First-principles data

Formula; System; Functional; Remark; Activation energy with respect to the adsorbed reactant [eV]; ΔE‡ measured from the infinitely separated reactants [eV]; Ea,rev [eV]
unpassivated Mo(110) surface; reaction SiH3(NiPr2) → SiH3* + NiPr2* (dissociative adsorption), slab model with a 1.12 nm² lateral cell; rev-vdW-DF2//r2SCAN+rVV10; "r2SCAN+rVV10 missed its lab check on barriers; a lower path may exist"; 0.41; -2.38; 0.52